Calculated properties

GFN1-xTB (tight binding) gives Mo1 Nb1 S6 W1 in #156 (+3% uniaxial strain along [11-20], other dimensions held) (remark: doubtful: it relaxed to a cell whose proportions differ from the given one's by over 8%) a density of states N(E) averaged over approximately E_F ± 0.2 eV of 0.514 states/eV per atom, an E_strained − E_unstrained of 7.116 meV/atom and a uniaxial stress (tension positive) of 4.247 GPa.
revTPSS predicts that Mo3 Nb4 Ru1 in #47 (+2% biaxial strain in the (001) plane) has a density of states N(E) averaged over approximately E_F ± 0.2 eV of 0.614 states/eV per atom.
r²SCAN+SOC gives Al1 Pt7 in #225 (on the lattice of Hg7Al) a density of states N(E) averaged over approximately E_F ± 0.2 eV of 1.584 states/eV per atom.
GGA-PBEsol predicts that Ba1 Se3 Ti1 in #140 has a density of states N(E) averaged over approximately E_F ± 0.2 eV of 0.108 states/eV per atom.
MS-B86bl gives Al1 Ir5 in #123 (on the lattice of Au5Al) a density of states N(E) averaged over approximately E_F ± 0.2 eV of 1.300 states/eV per atom.
WC gives Ga1 Ge1 Sc1 in #63 a density of states N(E) averaged over approximately E_F ± 0.2 eV of 0.368 states/eV per atom.
LDA (VWN) gives Ni1 W1 in #221 a density of states N(E) averaged over approximately E_F ± 0.2 eV of 1.392 states/eV per atom and a mean Fermi velocity ⟨v_F⟩ of 3.351 10⁵ m/s.
DFT-LDA predicts that Li1 Mg2 Sc2 in #139 has a density of states N(E) averaged over approximately E_F ± 0.2 eV of 1.050 states/eV per atom.
GGA-PBEsol predicts that K4 P2 Pd1 in #166 has a density of states N(E) averaged over approximately E_F ± 0.2 eV of 0.880 states/eV per atom.
GGA-PBEsol gives CrMoCN in P3m1 (-1% biaxial strain in the (0001) plane) a density of states N(E) averaged over approximately E_F ± 0.2 eV of 0.473 states/eV per atom, a mean Fermi velocity ⟨v_F⟩ of 4.299 10⁵ m/s, an E_strained − E_unstrained of 4.355 meV/atom and a mean biaxial stress (tension positive) of -7.567 GPa.
LDA (VWN) predicts that Ge1 Re3 in #223 has a density of states N(E) averaged over approximately E_F ± 0.2 eV of 0.925 states/eV per atom.
GAM gives SnIn2Se2Te2 in Imm2 a density of states N(E) averaged over approximately E_F ± 0.2 eV of 0.355 states/eV per atom.
HSE gives Co1 Cr1 in #187 a density of states N(E) averaged over approximately E_F ± 0.2 eV of 0.684 states/eV per atom, a mean Fermi velocity ⟨v_F⟩ of 5.996 10⁵ m/s and a structural energy difference relative to the P4/mmm form of 186.2 meV/atom.
GGA-PBEsol predicts that Co3 Fe1 Pd3 in #44 has a density of states N(E) averaged over approximately E_F ± 0.2 eV of 0.844 states/eV per atom, a spin polarization near the Fermi level of -68.31 % and a highest spin moment of any atom of 2.806 Bohr magnetons.
HSE predicts that Al4 Ni1 Rh2 in #166 has a density of states N(E) averaged over approximately E_F ± 0.2 eV of 0.205 states/eV per atom.
GGA-PBEsol gives Ga1 Sc6 Si1 in #187 a density of states N(E) averaged over approximately E_F ± 0.2 eV of 1.560 states/eV per atom.
WC gives Cu1 Ta1 Ti2 in #139 a density of states N(E) averaged over approximately E_F ± 0.2 eV of 0.879 states/eV per atom.
WC gives Ni2 Y1 in #227 a density of states N(E) averaged over approximately E_F ± 0.2 eV of 0.517 states/eV per atom.
HSE gives B1 Pd1 in #63 a density of states N(E) averaged over approximately E_F ± 0.2 eV of 0.285 states/eV per atom and a mean Fermi velocity ⟨v_F⟩ of 7.090 10⁵ m/s.
WC predicts that Ge4 Pd3 Sr2 Zn1 in #115 (-0.5% uniaxial strain along [001]) has a density of states N(E) averaged over approximately E_F ± 0.2 eV of 0.445 states/eV per atom.
DFT-LDA gives EuGe2-type BaSi₂ (-1% uniaxial strain along [1-100]) a density of states N(E) averaged over approximately E_F ± 0.2 eV of 0.354 states/eV per atom, a mean Fermi velocity ⟨v_F⟩ of 6.036 10⁵ m/s, an E_strained − E_unstrained of 0.684 meV/atom and a uniaxial stress (tension positive) of -0.925 GPa.
rMS-RPBEl predicts that Ag1 Al2 Te4 in #111 has a density of states N(E) averaged over approximately E_F ± 0.2 eV of 0.477 states/eV per atom.
optB88-vdW predicts that Cu1 Ga2 Hf1 in #63 (at 2 GPa) has a density of states N(E) averaged over approximately E_F ± 0.2 eV of 0.456 states/eV per atom.
rSCAN gives Mg1 O6 Rh1 Sr2 in #148 (remark: doubtful: a missing or small moment may come from starting with too little spin, or none) a density of states N(E) averaged over approximately E_F ± 0.2 eV of 0.745 states/eV per atom.